When MnCoNi₆ (space group P4/mmm, no. 123) (+3% [001] uniaxial strain) is calculated with PET-OMat-S (machine-learned potential), the energy relative to the unstrained cell is 4.716 meV/atom and the uniaxial stress, positive in tension is 4.729 GPa.
We ran PBE on Hf₂Ge (space group I4/mcm, no. 140) (+2% (001) biaxial strain, out-of-plane dimension fixed) (remark: doubtful) and found that its energy relative to the unstrained cell is 14.59 meV/atom.
We ran PET-OMAD-S (machine-learned potential) on cubic WO₃ ((111)-plane biaxial strain: +1.6%) and found that its energy relative to the unstrained cell is 6.247 meV/atom and its mean in-plane stress, positive in tension is 4.530 GPa.
We ran PET-OMat-S (machine-learned potential) on MnVO₄ (space group Cmmm, no. 65) ((001)-plane biaxial strain: -1%) and found that its energy relative to the unstrained cell is 1.979 meV/atom and its mean in-plane stress, positive in tension is -3.226 GPa.
When NaBiS2 (space group R-3m) (+2.25% biaxial strain in the (0001) plane, other dimensions held) is calculated with LDA, the energy relative to the unstrained cell is 8.893 meV/atom and the mean in-plane stress, positive in tension is 2.616 GPa.
We ran r²SCAN on Ba₃Ti₂SnO₉ (space group Cmm2, no. 35) (uniaxially strained by +2.4% along [010], zero transverse strain) and found that its energy relative to the unstrained cell is 6.951 meV/atom and its uniaxial stress, positive in tension is 7.170 GPa.
When HfWC₂ (space group R-3m, no. 166) (-1% [1-100] uniaxial strain) is calculated with MACE-MPA-0 (machine-learned potential), the energy relative to the unstrained cell is 1.481 meV/atom and the uniaxial stress, positive in tension is -4.227 GPa.
When H₂TeO₄ (space group P2₁2₁2₁, no. 19) ((001)-plane biaxial strain: -2.25%) is calculated with r2SCAN+D3(BJ), the energy relative to the unstrained cell is 2.508 meV/atom and the mean in-plane stress, positive in tension is -1.342 GPa.
We ran PET-MAD-S 1.6 (machine-learned potential) on MgO (space group R-3m) (+0.5% biaxial strain in the (0001) plane) and found that its energy relative to the unstrained cell is 0.601 meV/atom and its mean in-plane stress, positive in tension is 2.025 GPa.
When GeSiO₄ (space group C222₁, no. 20) (uniaxially strained by +2% along [001], zero transverse strain) is calculated with PET-OMAD-S (machine-learned potential), the energy relative to the unstrained cell is 0.662 meV/atom and the uniaxial stress, positive in tension is 0.752 GPa.
We ran MACE-MPA-0 (machine-learned potential) on Fe₁₄CoNi (space group Cmmm, no. 65) ((001)-plane biaxial strain: -1%) and found that its energy relative to the unstrained cell is 2.894 meV/atom and its mean in-plane stress, positive in tension is -3.983 GPa.
When InAl₂N₃ (space group P3m1, no. 156) (+3% [11-20] uniaxial strain) is calculated with PBEsol (remark: doubtful: it includes the strain energy of another functional's geometry), the energy relative to the unstrained cell is 10.64 meV/atom.